Formula  System  Method  Remark  net number of Ni atoms deposited per unit area per cycle at 300 °C [atoms/nm²]  net number of Si atoms deposited per unit area per cycle at 300 °C [atoms/nm²]
thermal ALD of Ni2Si on Ni-terminated δ-Ni2Si(100) (axes b < a < c) from Ni(EtCp)2, then SiHCl3, then H2  doses: 10 Pa for 2 s then 100 Pa for 10 s then 100 Pa for 10 s, with 5 s purges  a mean-field microkinetic model on RPBE//rev-vdW-DF2 (worse than guessing on published processes)  this model missed its lab check; growth from the precursor alone may be false; the model has no sink for the precursor's carbon, so any that stays limits growth; etching; that may be false, as this functional puts deposition too far uphill; etching may be this functional's error  -1.1  -0.54